Simulation summary

Compound  Case  Method  Remark  ¹⁷O quadrupolar coupling constant C_Q [MHz]  Quadrupolar asymmetry
amorphous InGaZnO₄ quenched at 270 K/ps  O atom (bonded to 1 Ga and 3 Zn at 1.97 to 2.03 Å), quenched, defect-free, sample ID 3  DFT-r2SCAN  such values missed their lab check; a learned potential made the glass  -3.01  0.47